We ran PBE on hexagonal HfCo<sub>3</sub>B<sub>2</sub> [P6/mmm] (non-spin-polarized) and found that its formation energy is -0.58 eV per atom.
When tetragonal Pb<sub>2</sub>BiO<sub>2</sub>I<sub>3</sub> [P4mm] is calculated with r2SCAN+rVV10, the formation energy is -0.97 eV per atom.
When rhombohedral ZrCl [R-3m] is calculated with LDA, the formation energy is -1.50 eV per atom. Experiment gives it a formation enthalpy of -63 kcal/mol (single crystal, 298.15 K).
When trigonal Sc<sub>4</sub>Ag<sub>2</sub>ZnSn<sub>2</sub> [P-3m1] is calculated with r2SCAN, the formation energy is -0.37 eV per atom.
When orthorhombic MnFeO<sub>2</sub>(OH)<sub>2</sub> [Fdd2] is calculated with PBE+U, the formation energy is -1.55 eV per atom.
When orthorhombic CsAu [Pnma] is calculated with r2SCAN+rVV10, the formation energy is -0.32 eV per atom.
We ran r2SCAN on TlSiTe2 [I-42m] and found that its formation energy is -0.20 eV per atom.
When cubic MnNi<sub>2</sub> [Fd-3m] is calculated with PBE, the formation energy is -0.02 eV per atom.
We ran r2SCAN+D4 on orthorhombic GeNCl [Pmmn] and found that its formation energy is -0.34 eV per atom.
We ran r2SCAN+rVV10 on tetragonal K<sub>2</sub>NiF<sub>4</sub> [I4/mmm] and found that its formation energy is -2.77 eV per atom.
We ran PBEsol on trigonal CsV<sub>3</sub>Sn<sub>3</sub>Sb<sub>2</sub> [P3m1] and found that its formation energy is -0.20 eV per atom.
We ran r2SCAN+rVV10 on monoclinic Fe<sub>2</sub>(OH)<sub>3</sub>Cl [Pm] and found that its formation energy is -1.16 eV per atom.
We ran PBE on K2MoRe2As3 [Amm2] and found that its formation energy is -0.35 eV per atom.
We ran PBE on Ca2PdAu [Fm-3m] and found that its formation energy is -0.74 eV per atom.
We ran r2SCAN on monoclinic AlBO<sub>3</sub> [P2<sub>1</sub>/c] and found that its formation energy is -2.88 eV per atom.
We ran r2SCAN on trigonal Li<sub>2</sub>AgB<sub>2</sub> [P-3m1] and found that its formation energy is -0.10 eV per atom.
We ran r2SCAN on orthorhombic WTe<sub>2</sub> [Pnma] and found that its formation energy is -0.12 eV per atom. As measured, WTe2 (Pmn21) has a formation enthalpy of -38 kJ/mol (single crystal, 298.15 K, fluorine combustion calorimetry).
When rhombohedral NaCuNb<sub>2</sub>S<sub>4</sub> [R3m] is calculated with r2SCAN, the formation energy is -1.15 eV per atom.
We ran PBE on tetragonal MnBi<sub>2</sub> [I4/mcm] and found that its formation energy is 0.19 eV per atom.
We ran r2SCAN+rVV10 on KHg2TlAs2 [P21/m] and found that its formation energy is -0.20 eV per atom.
We ran PBE+D3 on orthorhombic VI<sub>2</sub> [Pnma] and found that its formation energy is -0.38 eV per atom. In experiments on VI2 (CdI2 type, P-3m1), the formation enthalpy is -264 kJ/mol.
When tetragonal Mn<sub>6</sub>FeOsIr<sub>2</sub> [I4<sub>1</sub>md] is calculated with r2SCAN, the formation energy is -0.24 eV per atom.
We ran r2SCAN on orthorhombic V<sub>2</sub>O<sub>3</sub> [Ibca] and found that its formation energy is -2.65 eV per atom. As measured, V2O3 (R-3c) has a formation enthalpy of -1219 kJ/mol, or -2.527 eV/atom (298 K).
When rhombohedral Na<sub>2</sub>Mn<sub>2</sub>GaO<sub>4</sub>F [R-3m] is calculated with r2SCAN+U, the formation energy is -2.17 eV per atom.